DFT results

r²SCAN+D3(BJ) gives monoclinic Tl₂KCsO₂ (space group Cm, monoclinic) a volume of 25.9 Å³/atom.
HSE06 gives monoclinic Ga₂In₂AsP₃ (space group Pm, monoclinic) a volume of 23.6 Å³/atom.
HSE06+D3(BJ) gives trigonal TiHf₂Se₃Te₃ (space group P3m1, trigonal) a volume of 24.8 Å³/atom.
r²SCAN-L gives monoclinic molybdenum monocarbide (MoC) (space group P2₁/m, monoclinic) a volume of 11.3 Å³/atom.
BEEF-vdW predicts that tetragonal AlZr₆Mg (space group P4/mmm, tetragonal) has a volume of 21.8 Å³/atom.
LDA predicts that cubic Co₃MnSe₄ (space group P4̄3m, cubic) (remark: doubtful) has a volume of 17.2 Å³/atom.
HSE03 predicts that cubic ZnZr₃C (space group Pm3̄m, cubic) has a volume of 18.3 Å³/atom.
r²SCAN+D3(BJ) predicts that triclinic CuHSe (space group P1̄, triclinic) has a volume of 17.3 Å³/atom.